Simulation summary

We ran PBEsol on HSE06 geometries on a magnesium–zinc defect pair (Mg<sub>Zn</sub>–Zn<sub>Ga</sub>) in monoclinic InGaZnO<sub>4</sub> (P2/m) (Ga and Zn ordered in rows, charge 0, spin 1/2, about C1 symmetry, nucleus: O with 3 Zn at 1.98 to 1.99 Å and 1 Ga at 2.00 Å, 2.63 Å from the atom with the most spin) and found that its isotropic ¹⁷O hyperfine coupling a is -2.42 MHz, its axial ¹⁷O hyperfine coupling b (A∥ = a + 2b) is -12.1 MHz, its quadrupole coupling eQVzz/h of ¹⁷O is -1.70 MHz and its net spin on the atom (in its Voronoi cell) is 0.073 electrons.
We ran r²SCAN on P on Si's site next to a vacancy of O in alpha-quartz SiO2 (P3221) (net spin 1 μB at charge 0 and 0 μB at charge -1, in a metastable form at charge -1) (remark: such values missed their lab check) and found that its emission width at 0 K (hole capture at charge -1) is 0.65 eV.